potassium magnesium neptunium oxide (K₃MgNp₂O₉) (P3m1) by r2SCAN+U → heat of formation -2.62 eV per atom
hafnium ruthenium boride (Hf₂RuB₂) (P4/mbm) by r2SCAN → heat of formation -0.90 eV per atom